Compound	Symmetry	System	Method	Remark	Result
GaTa₂C MAX phase	-	substitutional Bi on the Ta site (Bi_Ta), substituted fraction x = 1/16	optB88-vdW	doubtful: it includes the strain energy of another functional's geometry	ΔE_sub 5.07 eV
1T-TiSe2	P-3m1	Si substituting for Se, 1 in 18	r2SCAN+rVV10	-	lattice parameter a 3.543 Å; unit cell dimension c 5.964 Å; mean distance between the dopant and its 3 nearest neighbours 2.607 Å; change in average atomic volume -2.319 %
B8 aluminum monophosphide	-	Bi on the Al site, 1 in 24	LDA	-	near-Fermi-level density of states (DOS, window half-width ≈ 0.4 eV) 0.203 states/eV per atom
Ag-Al compound Ag₃Al₅	#99	neutral Ag monovacancy (V_Ag) (site 3 of 3), periodic cell with 32 atoms	HISS	-	near-Fermi-level density of states (DOS, window half-width ≈ 0.4 eV) 0.248 states/eV per atom